Calculated properties

[GGA-PBE] CoCuGa3 in P3m1, (11-20)-oriented surface, 6.2 Å film: work function = 4.6 eV
[GGA-PBEsol] MnAl in P4/mmm, (110) surface, 15.5 Å film: work function = 4.6 eV
[GGA-PBEsol] ThNiIn in P-62m, (10-10)-oriented surface, 12.5 Å film: work function = 3.2 eV
[DFT-LDA] ReSSe in P-3m1, two-dimensional (2D) nanosheet, 4 layers: work function = 4.5 eV
[GGA-PBEsol] ScHfCu2 in P4/mmm, (110) surface, 4.5 Å film: work function = 3.7 eV
[r²SCAN] Pt2Mo-type VNi2, (001)-oriented surface, 7.5 Å film: work function = 4.9 eV
[GGA-PBEsol] NiSi in Pmmn, (010)-oriented surface, 9.8 Å film: work function = 5.0 eV [experimental value: NiSi (Pnma): work function = 4.82 eV]
[r²SCAN] hexagonal WN in P-6m2, (11-20)-oriented surface, 11.5 Å film: work function = 4.5 eV [experimental value: WN (phase not stated): work function = 5 eV]